DFT results

## (20-1)-oriented Ca5Sc2O8 surface (C2/m, monoclinic)
r2SCAN results
surface energy σ: 0.86 J/m2

## SnWO4 (C2/c)
HSE06 results
calculated direct band gap: 3.81 eV
calculated Eg^SOC: 3.73 eV
mass per unit volume: 6.56 g/cm^3
E_compound − E_competing phases: 64 meV per atom
expt.: SnWO4 (β, P213): optical gap 2.91 eV (powder, microcubes); SnWO4 (β, cubic, P213): band gap 2.6 eV

## (11-1)-oriented Zr4W3Re5 surface (Pm, monoclinic)
r2SCAN results
surface energy σ: 3.05 J/m2

## BaZrO2Te (P4mm, tetragonal)
G0W0 with spin-orbit coupling results
calculated band gap: 1.85 eV

## Y2CuAu3 (Cm, monoclinic)
r2SCAN results
formation enthalpy: -0.74 eV atom⁻¹

## U2Nb3Al2Si2 (Pnma)
r2SCAN results
remark: the magnetic order is undecided
total magnetic moment per atom: 0.00 Bohr magnetons per atom

## GdCuMg2(BF4)8 (P-1, triclinic)
r²SCAN+rVV10 results
mass per unit volume: 3.29 g/cm^3
E_compound − E_competing phases: 43 meV per atom
crystal binding energy relative to isolated atoms: 5.27 eV atom⁻¹

## MoPo2O7 (P21/c, monoclinic)
r2SCAN results
shear modulus of elasticity: 32 GPa
E: 75 GPa

## Ir2CuB (P63/mmc, hexagonal)
r2SCAN results
mass per unit volume: 16.02 g/cm^3
crystal binding energy relative to isolated atoms: 6.20 eV atom⁻¹
N(EF): 0.382 per eV per atom

## Li6AcSb3 (R-3m, rhombohedral)
r²SCAN+rVV10 results
cell volume per atom: 21.6 Å3/atom

## Ba2HgWO6 (I4/m, tetragonal)
HSE06 results
calculated direct band gap: 3.75 eV
calculated Eg^SOC: 3.27 eV

## Mg3Sc4O6N2 (I4/mmm, tetragonal)
r2SCAN results
mass per unit volume: 3.81 g/cm^3
E_compound − E_competing phases: 107 meV per atom
crystal binding energy relative to isolated atoms: 6.14 eV atom⁻¹

## Be4AlC2N (P3m1)
r2SCAN results
mass per unit volume: 2.73 g/cm^3
E_compound − E_competing phases: 70 meV per atom
crystal binding energy relative to isolated atoms: 5.40 eV atom⁻¹

## Cu3Ge2Nb2O12 (P-1, triclinic)
r²SCAN+U results
bulk elastic modulus: 94 GPa

## Li2Cd3S4 (P42/nmc, tetragonal)
r²SCAN+rVV10 results
cell volume per atom: 21.8 Å3/atom

## ScTaN (P4/nmm), (001) surface, slab: large
RPBE results
energy of oxygen adsorption with the revised Perdew–Burke–Ernzerhof (RPBE) functional: 0.92 eV

## SrBe3O4 (P-62c, hexagonal)
GW (G₀W₀@r²SCAN) results
calculated band gap: 6.78 eV

## Ca2Si3O8 (P21/c, monoclinic)
HSE06 results
cell volume per atom: 16.5 Å3/atom

## LuTa3O9 (P21/m, monoclinic), Ag_i defect
r2SCAN results
remark: may include the filling of a band
Ag–host binding energy for a single guest atom: -3.10 eV

## NbWC2 (P63/mmc, hexagonal)
r2SCAN results
cell volume per atom: 10.9 Å3/atom

## Lu2Sc3O7 (C2/m, monoclinic)
r2SCAN results
mass per unit volume: 7.17 g/cm^3
E_compound − E_competing phases: 31 meV per atom
crystal binding energy relative to isolated atoms: 7.11 eV atom⁻¹
N(EF): 0.10 per eV per atom

## Li12Mg3Hf2Zr7N18 (Cm), (110) surface
r2SCAN results
surface energy σ: 1.75 J/m2

## YIn3S6 (P21/m, monoclinic)
r2SCAN results
total magnetic moment per atom: 0.00 Bohr magnetons per atom

## (0001)-oriented Nb3WSe8 surface (P63/mmc, hexagonal)
vdW-DF-cx results
surface energy σ: 0.24 J/m2

## CsRbC2O4 (P21/c)
HSE06 results
calculated band gap: 5.97 eV

## CsTh6Al7Ge2Si9 (Amm2, orthorhombic)
r2SCAN results
cell volume per atom: 21.9 Å3/atom

## TaNbC2 (R-3m), (10-14) surface
r2SCAN results
surface energy σ: 1.62 J/m2

## Lu6Os6Ga16Si (R3m)
r2SCAN results
formation enthalpy: -0.48 eV atom⁻¹

## InAl2P3 (Cc, monoclinic)
HSE06 results
calculated direct band gap: 2.50 eV
calculated Eg^SOC: 2.29 eV

## Cu2AlBS4 (I-4)
HSE06 results
formation enthalpy: -0.71 eV atom⁻¹

## Tl4MoO5 (P213)
HSE06 results
calculated direct band gap: 3.38 eV
calculated Eg^SOC: 3.13 eV

## Bi2Mg4O9 (Pbcn)
r2SCAN results
mass per unit volume: 6.29 g/cm^3
E_compound − E_competing phases: 18 meV per atom
crystal binding energy relative to isolated atoms: 4.48 eV atom⁻¹